First-principles data

LDA predicts that P substituting for O (next to 3 Zr) in PbZrO3 (P21/c) (1 in 24) has a theoretical largest energy gap near the Fermi level of 1.424 eV and a theoretical electronic gap between occupied and empty levels of 0.292 eV.